DFT results

Crystal	System	Method	Remark	Result
amorphous In-Zn oxide (In:Zn = 2:1)	O atom (bonded to 2 In and 1 Zn; to 3 In and 1 Zn without the defect; 1.68 Å from the defect) at interstitial H (charge -1; as a hydroxyl; nearest metals In at 2.4 Å, In at 2.7 Å, In at 2.7 Å, In at 2.8 Å and Zn at 2.8 Å)	HSE06 on r²SCAN geometries	such values missed their lab check; a learned potential made the glass; the structure isn't a minimum in HSE06; it may ionize in a larger cell; metals trap two of the electrons, and in HSE06 such forms are almost never as stable as charge +1	¹⁷O quadrupole coupling C_Q (eQV_zz/h) -2.73 MHz
a-GaZnO (Ga:Zn = 5:1)	O atom (bonded to 3 Ga at 1.86 to 1.93 Å) (the higher in coupling of 2 such), defect-free, melt-quenched sample 7	r²SCAN with semicore states	such values missed their lab check; a learned potential made the glass	¹⁷O quadrupole coupling C_Q (eQV_zz/h) 4.88 MHz
a-InGaO (In:Ga = 1:1)	O atom (bonded to 2 In and 1 Ga; 3.04 Å from the defect) at an O vacancy (charge 0; the missing O was bonded to 3 In and 1 Ga; nearest metals In at 1.7 Å, In at 2.0 Å, In at 2.4 Å, Ga at 2.4 Å and Ga at 3.4 Å)	r2SCAN meta-GGA	such values missed their lab check; a learned potential made the glass	¹⁷O quadrupole coupling C_Q (eQV_zz/h) 4.73 MHz; asymmetry parameter η of the electric field gradient tensor 0.56
a-GaZnO (Ga:Zn = 2:1)	O atom (neighbours Ga at 1.82 Å (which has 4 O), Ga at 1.94 Å (4 O), Zn at 2.02 Å (5 O); 3.71 Å from the defect) at interstitial H (charge -1; as H on metal; nearest metals Zn at 1.6 Å, Ga at 1.8 Å, Ga at 2.9 Å, Zn at 3.1 Å and Zn at 3.2 Å)	r2SCAN meta-GGA	such values missed their lab check; a learned potential made the glass; usually not the lowest form at this charge	¹⁷O quadrupole coupling C_Q (eQV_zz/h) 5.20 MHz; asymmetry parameter η of the electric field gradient tensor 0.85
a-InZnO (In:Zn = 5:1)	O atom (bonded to 4 In; 2.61 Å from the defect) at an O vacancy (charge +2; the missing O was bonded to 4 In; nearest metals In at 2.1 Å, In at 2.4 Å, In at 2.6 Å, In at 3.1 Å and In at 3.1 Å)	r2SCAN meta-GGA	such values missed their lab check; a learned potential made the glass	¹⁷O quadrupole coupling C_Q (eQV_zz/h) -1.06 MHz; asymmetry parameter η of the electric field gradient tensor 0.54
amorphous In-Ga oxide (In:Ga = 3:1)	O atom (bonded to 3 In; 3.23 Å from the defect) at an O vacancy (charge 0; the missing O was bonded to 4 In; nearest metals In at 1.5 Å, In at 2.2 Å, In at 2.2 Å, In at 2.5 Å and In at 3.7 Å)	HSE06 on r²SCAN geometries	such values missed their lab check; a learned potential made the glass	¹⁷O quadrupole coupling C_Q (eQV_zz/h) 4.38 MHz
a-InGaO (In:Ga = 1:5)	O atom (bonded to 1 In and 2 Ga; 2.82 Å from the defect) at interstitial H (charge -1; as H on metal; nearest metals Ga at 1.6 Å, Ga at 2.3 Å, Ga at 2.4 Å, Ga at 2.9 Å and In at 3.2 Å)	HSE06 on r²SCAN geometries	such values missed their lab check; a learned potential made the glass; usually not the lowest form at this charge	¹⁷O quadrupole coupling C_Q (eQV_zz/h) 6.20 MHz
In-Ga-Zn oxide (amorphous, 1:4:1 metal atomic ratio)	O atom (bonded to 3 Ga; 3.11 Å from the defect) at interstitial H (charge +1; as a hydroxyl; nearest metals Ga at 2.2 Å, Zn at 2.4 Å, Ga at 2.7 Å, In at 2.8 Å and In at 2.9 Å)	r2SCAN meta-GGA	such values missed their lab check; a learned potential made the glass	¹⁷O quadrupole coupling C_Q (eQV_zz/h) 5.94 MHz; asymmetry parameter η of the electric field gradient tensor 0.23
amorphous Ga-Zn oxide (Ga:Zn = 1:2)	O atom (bonded to 4 Zn; 3.89 Å from the defect) at interstitial H (charge -1; as H on metal; nearest metals Zn at 1.6 Å, Zn at 2.0 Å, Zn at 2.7 Å, Zn at 2.9 Å and Zn at 3.0 Å)	HSE06 on r²SCAN geometries	such values missed their lab check; a learned potential made the glass; usually not the lowest form at this charge; includes a lasting rearrangement of the glass	¹⁷O quadrupole coupling C_Q (eQV_zz/h) 1.28 MHz
In-Ga-Zn oxide (amorphous, 3:2:1 metal atomic ratio)	O atom (bonded to 2 In and 1 Ga; 3.18 Å from the defect) at an O vacancy (charge 0; the missing O was bonded to 1 In, 1 Ga and 1 Zn; nearest metals Zn at 2.1 Å, In at 2.3 Å, Ga at 2.5 Å, Ga at 2.6 Å and Zn at 3.2 Å)	LAK on r²SCAN geometries	such values missed their lab check; a learned potential made the glass	¹⁷O quadrupole coupling C_Q (eQV_zz/h) -4.01 MHz
a-InGaO (In:Ga = 2:1)	O atom (bonded to 2 In and 1 Ga; 3.88 Å from the defect) at interstitial H (charge +1; as a hydroxyl; nearest metals In at 2.5 Å, In at 2.5 Å, In at 2.6 Å, In at 2.9 Å and Ga at 3.0 Å)	r2SCAN meta-GGA	such values missed their lab check; a learned potential made the glass	¹⁷O quadrupole coupling C_Q (eQV_zz/h) 5.51 MHz; asymmetry parameter η of the electric field gradient tensor 0.61
In-Ga-Zn oxide (amorphous, 3:1:1 metal atomic ratio)	O atom (bonded to 3 In and 1 Ga; 3.95 Å from the defect) at interstitial H (charge -1; as a hydroxyl; nearest metals In at 2.7 Å, In at 2.7 Å, In at 2.7 Å, In at 2.8 Å and Ga at 3.1 Å)	r2SCAN meta-GGA	such values missed their lab check; a learned potential made the glass; metals trap two of the electrons, and in HSE06 such forms are almost never as stable as charge +1; includes a lasting rearrangement of the glass	¹⁷O quadrupole coupling C_Q (eQV_zz/h) 2.98 MHz; asymmetry parameter η of the electric field gradient tensor 0.74
In-Ga-Zn oxide (amorphous, 2:3:1 metal atomic ratio)	O atom (bonded to 2 In and 1 Ga; to 3 In and 1 Ga without the defect; 2.51 Å from the defect) at interstitial H (charge -1; as a hydroxyl; nearest metals Ga at 2.4 Å, Ga at 2.5 Å, In at 2.6 Å, Ga at 2.7 Å and In at 2.9 Å)	HSE06 on r²SCAN geometries	such values missed their lab check; a learned potential made the glass; it may ionize in a larger cell; metals trap two of the electrons, and in HSE06 such forms are almost never as stable as charge +1	¹⁷O quadrupole coupling C_Q (eQV_zz/h) 5.42 MHz
a-InGaO (In:Ga = 1:2)	O atom (bonded to 1 In and 3 Ga; 3.65 Å from the defect) at interstitial H (charge -1; as H on metal; nearest metals Ga at 1.5 Å, Ga at 1.9 Å, Ga at 2.8 Å, In at 3.0 Å and Ga at 3.1 Å)	HSE06 on r²SCAN geometries	such values missed their lab check; a learned potential made the glass; usually not the lowest form at this charge	¹⁷O quadrupole coupling C_Q (eQV_zz/h) -2.57 MHz
amorphous InGaZnO4 of low density (5.24 g/cm³)	O atom (bonded to 1 In and 2 Ga; 3.37 Å from the defect) at interstitial H (charge +1; as a hydroxyl; nearest metals Ga at 2.4 Å, Ga at 2.6 Å, In at 2.8 Å, In at 3.1 Å and Zn at 3.3 Å)	r2SCAN meta-GGA	such values missed their lab check; a learned potential made the glass; includes a lasting rearrangement of the glass	¹⁷O quadrupole coupling C_Q (eQV_zz/h) 5.69 MHz; asymmetry parameter η of the electric field gradient tensor 0.29
a-InZnO (In:Zn = 1:1)	O atom (bonded to 1 In and 2 Zn; 2.75 Å from the defect) at interstitial H (charge +1; as a hydroxyl; nearest metals Zn at 2.3 Å, Zn at 2.3 Å, Zn at 2.6 Å, In at 2.6 Å and In at 2.8 Å)	HSE06 on r²SCAN geometries	such values missed their lab check; a learned potential made the glass	¹⁷O quadrupole coupling C_Q (eQV_zz/h) -2.94 MHz
amorphous In2O3	O atom (neighbours In at 2.11 Å (which has 6 O), In at 2.13 Å (6 O), In at 2.20 Å (5 O), In at 2.35 Å (6 O); 2.3 Å from the defect) at an O vacancy (charge +2; the missing O was bonded to 4 In; nearest metals In at 2.1 Å, In at 2.3 Å, In at 2.6 Å, In at 2.7 Å and In at 3.3 Å)	LAK on r²SCAN geometries	such values missed their lab check; a learned potential made the glass	¹⁷O quadrupole coupling C_Q (eQV_zz/h) 0.52 MHz; asymmetry parameter η of the electric field gradient tensor 0.79
a-GaZnO (Ga:Zn = 1:1)	O atom (bonded to 1 Ga and 3 Zn; 3.12 Å from the defect) at interstitial H (charge +1; as a hydroxyl; nearest metals Zn at 2.4 Å, Zn at 2.4 Å, Zn at 2.4 Å, Zn at 2.7 Å and Ga at 2.7 Å)	HSE06 on r²SCAN geometries	such values missed their lab check; a learned potential made the glass	¹⁷O quadrupole coupling C_Q (eQV_zz/h) -3.31 MHz
amorphous In-Ga-Zn oxide (In:Ga:Zn = 1:1:4)	O atom (bonded to 1 In, 1 Ga and 1 Zn; 3.24 Å from the defect) at interstitial H (charge -1; as H on metal; nearest metals Zn at 1.6 Å, Zn at 1.8 Å, Zn at 2.7 Å, Zn at 3.0 Å and Ga at 3.1 Å)	r2SCAN meta-GGA	such values missed their lab check; a learned potential made the glass; usually not the lowest form at this charge	¹⁷O quadrupole coupling C_Q (eQV_zz/h) 4.77 MHz; asymmetry parameter η of the electric field gradient tensor 0.57
In-Ga-Zn oxide (amorphous, 5:1:6 metal atomic ratio)	O atom (bonded to 2 In, 1 Ga and 1 Zn at 1.95 to 2.27 Å), defect-free, melt-quenched sample 6	r²SCAN with semicore states	such values missed their lab check; a learned potential made the glass; the sign means little, as η is near 1	¹⁷O quadrupole coupling C_Q (eQV_zz/h) 2.20 MHz
amorphous Ga2O3	O atom (bonded to 4 Ga; 2.42 Å from the defect) at interstitial H (charge -1; as a hydroxyl; nearest metals Ga at 2.3 Å, Ga at 2.5 Å, Ga at 2.7 Å, Ga at 2.8 Å and Ga at 3.0 Å)	LAK on r²SCAN geometries	such values missed their lab check; a learned potential made the glass; metals trap two of the electrons; includes a lasting rearrangement of the glass	¹⁷O quadrupole coupling C_Q (eQV_zz/h) 1.79 MHz
amorphous In-Ga-Zn oxide (In:Ga:Zn = 10:1:1)	O atom (neighbours In at 2.13 Å (which has 4 O), In at 2.21 Å (5 O), In at 2.38 Å (6 O), In at 2.40 Å (5 O); 2.5 Å from the defect) at an O vacancy (charge +2; the missing O was bonded to 4 In; nearest metals In at 2.3 Å, In at 2.5 Å, In at 2.5 Å, In at 3.1 Å and In at 3.6 Å)	r2SCAN meta-GGA	such values missed their lab check; a learned potential made the glass; the sign means little, as η is near 1	¹⁷O quadrupole coupling C_Q (eQV_zz/h) -1.45 MHz; asymmetry parameter η of the electric field gradient tensor 0.91
a-InZnO (In:Zn = 1:3)	O atom (bonded to 2 In and 2 Zn; 2.89 Å from the defect) at an O vacancy with one H 2.4 Å away (charge -1; as H on metal; the missing O was bonded to 1 In and 3 Zn; the metals nearest to the vacant site are In at 1.7 Å, Zn at 1.8 Å, Zn at 2.0 Å, Zn at 2.3 Å and In at 3.3 Å)	r2SCAN meta-GGA	such values missed their lab check; a learned potential made the glass; it may ionize in a larger cell; metals trap two of the electrons, and in HSE06 such forms are almost never as stable as charge +1	¹⁷O quadrupole coupling C_Q (eQV_zz/h) -2.79 MHz; asymmetry parameter η of the electric field gradient tensor 0.10
amorphous In-Ga-Zn oxide (In:Ga:Zn = 1:3:6)	O atom (neighbours Ga at 1.93 Å (which has 3 O), Zn at 1.98 Å (4 O), Zn at 2.02 Å (4 O), Zn at 2.05 Å (4 O); 3.9 Å from the defect) at an O vacancy holding one H (charge -1; as H on metal; the missing O was bonded to 1 Ga and 3 Zn; nearest metals Ga at 1.8 Å, Zn at 2.0 Å, Zn at 2.0 Å, Zn at 2.6 Å and In at 3.3 Å)	HSE06 on r²SCAN geometries	such values missed their lab check; a learned potential made the glass; it may ionize in a larger cell; metals trap two of the electrons, and in HSE06 such forms are almost never as stable as charge +1	¹⁷O quadrupole coupling C_Q (eQV_zz/h) 1.69 MHz; asymmetry parameter η of the electric field gradient tensor 0.61
In-Ga-Zn oxide (amorphous, 1:1:2 metal atomic ratio)	O atom (bonded to 1 In, 1 Ga and 1 Zn; 3.13 Å from the defect) at an O vacancy holding one H (charge +1; as H on metal; the missing O was bonded to 1 Ga and 2 Zn; nearest metals Ga at 1.9 Å, Zn at 1.9 Å, Zn at 2.5 Å, Ga at 3.3 Å and Zn at 3.4 Å)	r2SCAN meta-GGA	such values missed their lab check; a learned potential made the glass	¹⁷O quadrupole coupling C_Q (eQV_zz/h) 5.47 MHz; asymmetry parameter η of the electric field gradient tensor 0.61
amorphous In-Ga-Zn oxide (In:Ga:Zn = 1:2:1)	O atom (bonded to 2 Ga and 1 Zn; 2.80 Å from the defect) at an O vacancy holding one H (charge -1; as H on metal; the missing O was bonded to 2 In, 1 Ga and 1 Zn; nearest metals Zn at 1.9 Å, In at 2.3 Å, In at 2.3 Å, Ga at 2.5 Å and In at 3.4 Å)	HSE06 on r²SCAN geometries	such values missed their lab check; a learned potential made the glass; it may ionize in a larger cell; metals trap two of the electrons, and in HSE06 such forms are almost never as stable as charge +1	¹⁷O quadrupole coupling C_Q (eQV_zz/h) 6.20 MHz
In-Ga-Zn oxide (amorphous, 5:1:3 metal atomic ratio)	O atom (bonded to 2 In and 2 Zn; 2.98 Å from the defect) at an O vacancy (charge 0; the missing O was bonded to 3 In and 1 Zn; nearest metals Zn at 1.7 Å, In at 2.0 Å, In at 2.2 Å, In at 2.8 Å and Zn at 3.0 Å)	HSE06 on r²SCAN geometries	such values missed their lab check; a learned potential made the glass; it may ionize in a larger cell	¹⁷O quadrupole coupling C_Q (eQV_zz/h) 4.60 MHz
a-InZnO (In:Zn = 1:5)	O atom (bonded to 1 In and 4 Zn; 2.87 Å from the defect) at interstitial H (charge +1; as a hydroxyl; nearest metals Zn at 2.2 Å, Zn at 2.3 Å, Zn at 2.5 Å, Zn at 2.8 Å and Zn at 2.9 Å)	r2SCAN meta-GGA	such values missed their lab check; a learned potential made the glass	¹⁷O quadrupole coupling C_Q (eQV_zz/h) -2.54 MHz; asymmetry parameter η of the electric field gradient tensor 0.41